First-principles data

compound; symmetry; system; method; remark; result
Cd8S6SeTe; R3m; -; LDA; doubtful: it includes the strain energy of another functional's geometry; formation energy -0.58 eV per atom
Sc2RuPd; Fm-3m; -; TM; -; formation energy -0.71 eV per atom
ordered GaAs0.5Sb0.5; P3m1; -; GAM; -; lowest optical phonon at the zone centre (negative if imaginary) 44.47 cm⁻¹
Ir2Cd3; P-3m1; same cell size and shape as Ir2In3; HSE06; -; density of states within about 0.2 eV of the Fermi level 0.383 states/eV per atom